Sr3NiO4 in Pm-3m; r2SCAN meta-GGA (remark: not the ground state); cell volume per atom: 15.4 Å3/atom